First-principles data

- 10^19.85 cm⁻³ Na-doped Cu$_{2}$O from growth at 835 °C and anion share 1: VASP (PBEsol) acceptor level above the valence band maximum 0.145 eV